crystal; case; theory; remark; result
wurtzite-structure AlN with 41.7% of its cation sites occupied by Sc; (0001) film at -3% biaxial strain, one quasi-random Al28Sc20N48 cell; r²SCAN+rVV10; -; "effective coordination number of Al 4.0; mean bond length of Al 1.894 Å; effective coordination number of Sc 4.0; mean bond length of Sc 2.054 Å; effective coordination number of N 3.8; mean bond length of N 1.943 Å"
amorphous indium gallium zinc oxide with an atomic ratio of In:Ga:Zn = 2:1:2; O atom (neighbours Ga at 1.87 Å (which has 4 O), Ga at 1.97 Å (4 O), Zn at 2.05 Å (6 O), Zn at 2.06 Å (4 O)), defect-free, quenched sample 3, 1 eV broadening, energy scale calibrated to ZnO's measured peak; r²SCAN with a full core hole; "not checked against measurements; a learned potential made the glass"; "peak cross-section of the O K-edge absorption (1st of 3 peaks) 1.76 Mb; peak cross-section of the O K-edge absorption (2nd of 3 peaks) 1.01 Mb; peak cross-section of the O K-edge absorption (3rd of 3 peaks) 0.41 Mb"
the gas-phase dissociative ionization e⁻ + WCp(CO)2 → W(CO)2 + Cp⁺ + 2 e⁻; -; r²SCAN-D4//ωB97X-D3(BJ); "not checked against measurements; a ground state's spin is unsure"; thermochemical threshold energy at 0 K 12.83 eV
Si(CH₃)₃* → Si(CH₃)₂* + CH₃* on Ir(111); -; rev-vdW-DF2; -; "Si-C distance in the transition state (breaking bond) 2.04 Å; magnitude of the transition state's imaginary frequency (rigid slab) 115 cm-1; net Bader charge on the adsorbate in the transition state 0.58 e; zero-point correction to the forward barrier -0.04 eV"